Calculated properties

Ti3Pd4Ag (Pmma), Li on the Pd site (site 2 of 2), site fraction 1/16
functional: PBEsol
substitution energy E_sub: 1.24 eV

ScZrRu2 (Fm-3m), neutral Ru vacancy, 32-atom cell, from the pure elements
functional: PET-OMAD-S (machine-learned potential)
formation energy: 1.88 eV

CoCu7 (P2_1/m)
functional: MEAM (force field)
volume: 11.8 Å³ per atom

Rb2LiAlH6 (P-3m1)
functional: r2SCAN
theoretical largest spacing between adjacent energy levels near the Fermi level: 3.075 eV
theoretical energy gap between occupied and unoccupied states: 3.075 eV

HfSnS2Te2 (P3m1), neutral antisite Te on the Sn sublattice (next to 6 Te), 36-atom supercell
functional: r2SCAN+D3(BJ)
average DOS within approximately ±0.4 eV of the Fermi level: 0.277 states/eV per atom

Cd6ZnS7 (F222), Ga on the Cd site (site 1 of 3), site fraction 1/12
functional: MS1
theoretical largest spacing between adjacent energy levels near the Fermi level: 1.416 eV
theoretical energy gap between occupied and unoccupied states: 0.000 eV

potassium tetrafluoromanganate(III) (KMnF4) (P2_1/c)
functional: HSE06
separation of the closest pair of atoms: 1.810 Å

Cs4PtO4 (C2/m), (010) surface, 9.9 Å film
functional: HSE06
theoretical band gap: 0.30 eV

silver(I) tricyanomethanide (AgC4N3) (Ima2), Be on the Ag site, site fraction 1/4
functional: rVV10
net spin magnetic moment per cell: 1 Bohr magnetons
largest on-site spin moment: 0.062 Bohr magnetons

LaYAl2O6 (Imm2)
functional: MACE-MPA-0 (machine-learned potential)
formation energy per atom: -3.44 eV atom⁻¹

D03 Cu3Al, Hf on the Al site, site fraction 1/8
functional: r2SCAN
unit-cell edge length a: 5.823 Å
mean distance between the dopant and its 8 nearest neighbours: 2.627 Å
relative change in volume per atom: 2.047 %

beta-niobium hemicarbide (P-31m), B on the C site (site 1 of 2), x_B = 16.7%
functional: LDA
average DOS within approximately ±0.4 eV of the Fermi level: 0.552 states/eV per atom

CaV2O6 (C2/m), Ta substituting for Ca, 25% Ta
functional: PBEsol
mean distance between the dopant and its 6 nearest neighbours: 1.978 Å

NiAlP (F-43m)
functional: HSE06
average DOS within approximately ±0.2 eV of the Fermi level: 0.110 states/eV per atom

Ti2Au (I4/mmm), (001) surface, 11.1 Å film
functional: HSE03
theoretical band gap: 0.00 eV

(100) Fe2RhAu surface (I4/mmm), 3.8-Å-thick slab
functional: MS-B86bl
average DOS within approximately ±0.2 eV of the Fermi level: 0.817 states/eV per atom
spin polarization near the Fermi level: -43.47 %
largest on-site spin moment: 3.174 Bohr magnetons

LaNiBi (P6_3/mmc)
functional: r2SCAN+rVV10
average DOS within approximately ±0.4 eV of the Fermi level: 0.474 states/eV per atom

Co2RhNiAgAl5 (Amm2)
functional: r2SCAN
theoretical band gap: 0.00 eV

CuInTeS (Cc)
functional: PET-OMat-S (machine-learned potential)
formation energy per atom: -0.37 eV atom⁻¹

La3CuSiS7 (P6_3), Se on the S site (site 3 of 3), site fraction 1/28
functional: optB88-vdW
remark: doubtful: it includes the strain energy of another functional's geometry
substitution energy E_sub: 0.82 eV

(11-20) Na2ZrTeO6 surface (R-3), 11.1-Å-thick slab
functional: HSE06
⟨d_NN⟩: 1.977 Å
separation of the film's two opposite outermost atomic planes: 10.63 Å

Ta2MoMn (P4/mmm)
functional: r2SCAN
unit-cell edge length a: 3.136 Å
c: 6.290 Å
density ρ: 13.77 g/cm³
⟨d_NN⟩: 2.702 Å
separation of the closest pair of atoms: 2.685 Å

(110) Zr3InC surface (C2/m), 8.4-Å-thick slab
functional: PBEsol
work function: 3.48 eV

Sc2Rh5ZnB2 (P4/mbm), Ga on the B site, site fraction 1/8
functional: r2SCAN+SOC
remark: doubtful: it includes the strain energy of another functional's geometry
substitution energy E_sub: 1.16 eV

tetragonal perovskite strontium hafnium oxide
functional: HSE06
theoretical largest spacing between adjacent energy levels near the Fermi level: 5.710 eV
theoretical energy gap between occupied and unoccupied states: 5.710 eV
lab value: SrHfO3 (cubic perovskite, Pm-3m): band gap 6.1 eV

InCrFBr2 (P4/mmm)
functional: OFR2
average DOS within approximately ±0.4 eV of the Fermi level: 0.160 states/eV per atom
spin polarization near the Fermi level: 98.85 %
largest on-site spin moment: 3.722 Bohr magnetons

(110) Hf2ZrCoCu2Al3 surface (Amm2), 7.5-Å-thick slab
functional: SOGGA
work function: 3.91 eV

Sc2IrCu (P4/mmm)
functional: r2SCAN
average DOS within approximately ±0.4 eV of the Fermi level: 0.555 states/eV per atom

Fe3Ni4Al (C2/m), Ga on the Al site, site fraction 1/4
functional: r2SCAN
average DOS within approximately ±0.4 eV of the Fermi level: 0.590 states/eV per atom
spin polarization near the Fermi level: -47.91 %
net spin magnetic moment per cell: 44.28 Bohr magnetons
largest on-site spin moment: 3.035 Bohr magnetons

seligmannite (CuPbAsS3), Cl on the S site (site 3 of 4), site fraction 1/12
functional: MS0
net spin magnetic moment per cell: 1 Bohr magnetons
largest on-site spin moment: 0.321 Bohr magnetons

Mn2Al (I4/mmm)
functional: LDA
average DOS within approximately ±0.2 eV of the Fermi level: 0.949 states/eV per atom
average electron speed at the Fermi level: 2.097 10⁵ m/s

Ti2Ru3Ga (P4/mmm)
functional: r2SCAN
volume: 14.1 Å³ per atom